First-principles data

antifluorite rubidium sulfide / LDA / calculated band gap E_g 1.8 eV
IK2MnP (space group Ima2, #46), spin-polarized, FM / GGA-PBE / cell parameter a 6.696 Å / b 7.611 Å / unit-cell edge length c 13.53 Å / density ρ 2.803 g/cc / average nearest-neighbor distance ⟨d_NN⟩ 2.917 Å
cadmium chloride (space group P-4m2, #115) / PBE+D3(BJ) / enthalpy of formation -1.1 eV per atom [expt.: CdCl2 (R-3m): formation enthalpy -389 kJ/mol (298 K)]
AgHO7P2Zn (space group P-1, #2) / GGA-PBE / density ρ 4.080 g/cc / average nearest-neighbor distance ⟨d_NN⟩ 1.558 Å / cell parameter a 6.560 Å / b 6.635 Å / unit-cell edge length c 7.260 Å / average distance from the Ag site to its 9 nearest neighbors 2.723 Å